DFT results

formula, case, theory, remark, initial-state oxygen 1s core-electron binding energy minus its mean value in the film without defects [eV], initial-state O 1s core-level shift (CLS) from the same atom's binding energy in the pristine structure [eV]
amorphous-phase InGaZnO₄, "O atom (bonded to 2 Ga and 1 Zn; 3.35 Å from the defect) at an O vacancy holding one H (charge -1; as H on metal; the missing O was bonded to 1 In, 1 Ga and 2 Zn; nearest metals Ga at 2.0 Å, In at 2.1 Å, Zn at 2.3 Å, Zn at 2.4 Å and In at 3.6 Å)", DFT (r2SCAN), "not checked against measurements; a learned potential made the glass; it may ionize in a larger cell; metals trap two of the electrons, and in HSE06 such forms are almost never as stable as charge +1; without the cell's charged background, about 0.2 eV higher per unit of positive charge; with the core hole its sign may differ", -0.28, -0.26